1. Ga3Al5As8 [Pm], Cd substituting for Al (site 2 of 5), 1 in 10: MS-PBEl (remark: doubtful: it includes the strain energy of another functional's geometry) substitutional energy 1.75 eV
2. CdHgZn3Te5 [R3m], (11-20) surface, 4.4 Å slab: HSE06 hybrid DFT calculated E_g 2.73 eV
3. Cu2In2SiS6 [Cc], neutral indium vacancy defect (Vac_In) (site 1 of 2), 44 atoms per supercell, pure elements as reference: r2SCAN+rVV10 (remark: doubtful: it includes the strain energy of another functional's geometry) formation enthalpy 3.27 eV
4. HBiSe2O6 [Cmc21]: PBEsol+D3(BJ) (remark: doubtful: it includes the strain energy of another functional's geometry) formation enthalpy -0.82 eV/atom
5. BeAg2SnTe3S [P1]: HSE06 hybrid DFT formation enthalpy -0.34 eV/atom
6. CdZn3S2Se2 [Cm], (010) surface, 9.9 Å slab: r2SCAN+D4 ionization potential (IP) 6.08 eV
7. Mg3AgIn12 [P4/mmm]: PET-MAD-S 1.6 (machine-learned potential) VRH shear modulus G 6.35 GPa, Young's modulus E in the Hill approximation 18.16 GPa, C11 54.60 GPa, C12 39.74 GPa, C13 37.66 GPa, C33 55.29 GPa
8. RbKFe2Se4 [C2], lead dopant on an iron site (Pb_Fe) (site 2 of 2), 1 of 8 replaced: r2SCAN meta-GGA total magnetic moment per cell 4 μB, maximum site-projected spin moment 3.483 μB
9. BaMg2AuZn [I4mm], (100) surface, 6.7 Å slab: optB88-vdW work function φ 3.35 eV
10. LaRuSn3 [I4mm]: DFT (PBEsol) (remark: without LO-TO splitting) highest phonon wavenumber at q = 0 (without LO–TO splitting) 254 1/cm
11. Ga2SeS [R-3m], neutral sulfur vacancy defect (Vac_S), 32 atoms per supercell, pure elements as reference: rVV10 formation enthalpy 3.13 eV
12. Y4SiSe3 [I4/mmm]: r2SCAN+SOC N(E) within ~0.2 eV of E_F 0.338 states/eV per atom
13. Sc2InSe [P63/mmc], (11-20) surface, 9.1 Å slab: DFT (PBEsol) N(E) within ~0.2 eV of E_F 0.783 states/eV per atom
14. LaYBC2 [I4mm], neutral antisite boron on the carbon sublattice (B_C) (site 2 of 2), cell size N_atoms = 25: SCAN+rVV10 N(E) within ~0.4 eV of E_F 0.271 states/eV per atom
15. ZrV2O7 [Pa-3], H substituting for O (next to 1 V), 1 in 28: PBEsol+DMFT largest long-lived d-shell local moment in the paramagnetic state 0.957 μB, largest instantaneous d-shell magnetic moment 1.654 μB
16. Cs2ZnF5 [P4/mmm], neutral F vacancy (6-fold site), 32-atom cell, from the pure elements: r2SCAN meta-GGA formation enthalpy 0.66 eV